[HSE] CdMgSeS in P1 (remark: doubtful: it includes the strain energy of another functional's geometry): mixing energy relative to MgCdS2 and MgCdSe2 in the P1 structure = -3.201 meV atom⁻¹